Computed values

DFT-HSE06 predicts that a vacant In site close to the coherent, pseudomorphic In0.5Ga0.5As/InP(001) interface (In0.5Ga0.5As side of interface 1, depth 2.2 Å, 4 As first neighbours) (remark: one site in one model; one charge is only metastable; the defect moves or rebonds away from this site; not converged with the cell's size; a broken-symmetry spin state; this method missed its lab check; includes rebonding) has a vertical CTL from q = 0 to q = -1 with respect to the In0.5Ga0.5As VBM of 1.06 eV, a relaxation energy after the vertical transition from charge 0 to -1 of 0.47 eV and a ΔQ = (Σ mi ΔR_i²)^½ between charge states 0 and -1 of 20.2 amu^½ Å.
DFT-HSE06 gives a near-interface arsenic vacancy at the Al2O3/In0.5Ga0.5As(001) interface with cation termination (interface 1 (Al2O3 on the upper cation-terminated (001) face of In0.5Ga0.5As), 2.0 Å into In0.5Ga0.5As, bonded to 2 Ga + 2 In) (remark: one site in one model; a metastable level; this method missed its lab check) a vertical CTL from q = +3 to q = +2 with respect to the In0.5Ga0.5As VBM of 0.82 eV, a relaxation energy after the vertical transition from charge +3 to +2 of 0.61 eV, a vertical CTL from q = +2 to q = +3 with respect to the In0.5Ga0.5As VBM of -0.31 eV, a relaxation energy after the vertical transition from charge +2 to +3 of 0.52 eV and a ΔQ = (Σ mi ΔR_i²)^½ between charge states +3 and +2 of 8.8 amu^½ Å.